DFT results

Task: estimate the r2SCAN+rVV10 result for a film of Bi$_2$Ir$_2$O$_7$(100) on cubic TaN(100).
Answer: work of separation 3.36 J m⁻², shortest nearest-neighbour distance across the interface 1.78 Å and interfacial contact potential 1.86 eV

Task: estimate the r2SCAN+rVV10 result for a film of TiO$_2$(112) (I4$_1$/amd) on CaTiO$_3$(010).
Answer: work of separation 1.63 J m⁻², shortest nearest-neighbour distance across the interface 1.86 Å and dipole-induced potential shift at the interface 1.08 eV

Q: What does r2SCAN+rVV10 give for P-3m1 Er2O2Se(01-11) on P-3m1 AgScSe2(10-14)?
A: The work of separation is 0.996 J m⁻², the shortest nearest-neighbour distance across the interface is 2.03 Å and the dipole-induced potential shift at the interface is -0.509 eV.

Q: What does r2SCAN+rVV10 give for P43212 ZnP2(001) on R-3m MgCN2(01-12)?
A: The work of separation is 0.701 J m⁻², the shortest nearest-neighbour distance across the interface is 2.17 Å and the dipole-induced potential shift at the interface is 0.929 eV.

Q: What does r2SCAN+rVV10 give for a film of NiBr$_2$(0001) on ZnO(10$\bar{1}$0)?
A: The work of separation is 0.393 J m⁻², the shortest nearest-neighbour distance across the interface is 3.23 Å and the dipole-induced potential shift at the interface is -0.333 eV.

Q: What does r2SCAN+rVV10 give for a film of Y$_2$C$_3$(100) on TaN(10$\bar{1}$0) (P$\bar{6}$m2)?
A: The work of separation is 1.81 J m⁻², the shortest nearest-neighbour distance across the interface is 2.31 Å and the interfacial contact potential is -2.50 eV.

Task: estimate the r2SCAN+rVV10 result for a film of PtGe$_2$(101) on Er(0001), lattice match 3.
Answer: work of separation 3.58 J m⁻², shortest nearest-neighbour distance across the interface 2.79 Å and interfacial contact potential 1.23 eV

Task: estimate the r2SCAN+rVV10 result for a film of CuInO$_2$(11$\bar{2}$0) on tetragonal BaTiO$_3$(110).
Answer: work of separation 1.40 J m⁻², shortest nearest-neighbour distance across the interface 2.05 Å and dipole-induced potential shift at the interface 0.644 eV

Q: What does r2SCAN+rVV10 give for Fm-3m AgBr(110) on Fd-3m Mg2GeO4(110)?
A: The work of separation is 1.23 J m⁻², the shortest nearest-neighbour distance across the interface is 2.10 Å and the dipole-induced potential shift at the interface is -0.702 eV.

Q: What does r2SCAN+rVV10 give for a film of CdTe(110) on La$_3$TaO$_7$(001)?
A: The work of separation is 0.462 J m⁻², the shortest nearest-neighbour distance across the interface is 2.16 Å and the dipole-induced potential shift at the interface is 1.34 eV.

Q: What does r2SCAN+rVV10 give for a film of Pt(111) on hexagonal CdSe(11$\bar{2}$0), lattice match 4 (remark: this method failed a lab check: work of separation)?
A: The work of separation is 1.57 J m⁻².

Task: estimate the r2SCAN+rVV10 result for a film of Tm$_2$O$_2$S(0001) on WSe$_2$(0001).
Answer: work of separation 0.369 J m⁻², shortest nearest-neighbour distance across the interface 3.07 Å and dipole-induced potential shift at the interface 0.103 eV

Q: What does r2SCAN+rVV10 give for a film of As$_2$Te$_3$(100) on SnSe$_2$(0001)?
A: The work of separation is 0.219 J m⁻², the shortest nearest-neighbour distance across the interface is 3.45 Å and the dipole-induced potential shift at the interface is -0.977 eV.

Task: estimate the r2SCAN+rVV10 result for P42/mnm TiO2(110) on I-42d AgInS2(101).
Answer: work of separation 0.724 J m⁻², shortest nearest-neighbour distance across the interface 2.20 Å and dipole-induced potential shift at the interface -0.611 eV

Q: What does r2SCAN+rVV10 give for a film of Ni$_3$Si(100) on CdAs$_2$O$_6$(10$\bar{1}$2) (remark: this method failed a lab check: work of separation)?
A: The work of separation is 1.94 J m⁻².

Q: What does r2SCAN+rVV10 give for Fd-3m NdMg2(100) on F-43m AlP(100) (remark: this method failed a lab check: work of separation)?
A: The work of separation is 2.38 J m⁻².